Simulation summary

Cu (111)/Nb<sub>2</sub>AlC (0001) interface / r2SCAN+rVV10 / work of interfacial separation: 4.35 J/m2 / minimum interfacial distance: 2.48 Å / contact potential difference: 0.00583 eV
Pa-3 RuS2(100) on Pm-3m SrTiO3(110), fit 2 / r2SCAN+rVV10 with HSE06 band edges / band offset VBM(RuS<sub>2</sub>) − VBM(SrTiO<sub>3</sub>): 1.95 eV / band offset CBM(RuS<sub>2</sub>) − CBM(SrTiO<sub>3</sub>): 0.359 eV
Pm-3m VRh3(110) on P2/c Lu2WO6(100), fit 2 / r2SCAN+rVV10 / minimum interfacial distance: 1.75 Å / interface dipole (ID): 0.406 eV
TbMg (100)/GeSe (001) interface, lattice match 4 / r2SCAN+rVV10 / minimum interfacial distance: 2.75 Å / interface dipole (ID): -1.39 eV
CuBr (100)/Cu<sub>2</sub>ZnSnS<sub>4</sub> (100) interface / r2SCAN+rVV10 / minimum interfacial distance: 2.18 Å
MgWO<sub>4</sub> (010)/Ca<sub>3</sub>SnO (100) heterostructure / r2SCAN+rVV10 with HSE06 band edges / band offset VBM(MgWO<sub>4</sub>) − VBM(Ca<sub>3</sub>SnO): -5.09 eV / band offset CBM(MgWO<sub>4</sub>) − CBM(Ca<sub>3</sub>SnO): -0.517 eV
BaMoO<sub>3</sub> (111)/CaCd<sub>2</sub>P<sub>2</sub> (0001) interface / r2SCAN+rVV10 with HSE06 band edges (remark: this method failed a lab check: a barrier's change between two metals on one substrate) / electron Schottky barrier: 0.515 eV / hole Schottky barrier: 1.10 eV
SnF<sub>3</sub> (100)/BaZrO<sub>3</sub> (100) heterostructure / r2SCAN+rVV10 with HSE06 band edges / band offset VBM(SnF<sub>3</sub>) − VBM(BaZrO<sub>3</sub>): 0.216 eV / band offset CBM(SnF<sub>3</sub>) − CBM(BaZrO<sub>3</sub>): -0.493 eV
P63/mcm Hf5Al3N(0001) on Fddd RuGa2(001) / r2SCAN+rVV10 with HSE06 band edges (remark: this method failed a lab check: a barrier's change between two metals on one substrate) / electron Schottky barrier: 0.820 eV / hole Schottky barrier: -0.231 eV
Co<sub>2</sub>MnSi (110)/Bi<sub>2</sub>S<sub>3</sub> (100) interface / r2SCAN+rVV10 / minimum interfacial distance: 2.20 Å / interface dipole (ID): 0.229 eV
Pnma Ca2Ge(100) on Pnma TlAgTe(001), fit 2 / r2SCAN+rVV10 with HSE06 band edges / band offset VBM(Ca<sub>2</sub>Ge) − VBM(TlAgTe): 0.886 eV / band offset CBM(Ca<sub>2</sub>Ge) − CBM(TlAgTe): 0.702 eV
YPt<sub>3</sub> (111)/Na (100) interface, lattice match 3 / r2SCAN+rVV10 / work of interfacial separation: 1.57 J/m2 / minimum interfacial distance: 2.78 Å / contact potential difference: 1.71 eV
Cu (100)/RuAs<sub>2</sub> (101) interface / r2SCAN+rVV10 / minimum interfacial distance: 2.32 Å / interface dipole (ID): -0.102 eV
F-43m InP(111)B on P63/mmc SrIn2P2(0001), fit 2 / r2SCAN+rVV10 / work of interfacial separation: 1.83 J/m2 / minimum interfacial distance: 2.49 Å / interface dipole (ID): 1.24 eV
Pna21 BiInO3(010) on Pnma LaYO3(100) / r2SCAN+rVV10 with HSE06 band edges / band offset VBM(BiInO<sub>3</sub>) − VBM(LaYO<sub>3</sub>): 0.563 eV / band offset CBM(BiInO<sub>3</sub>) − CBM(LaYO<sub>3</sub>): -1.95 eV
TiC (100)/Th<sub>3</sub>P<sub>4</sub> (100) interface / r2SCAN+rVV10 (remark: this method failed a lab check: work of separation) / work of interfacial separation: 1.34 J/m2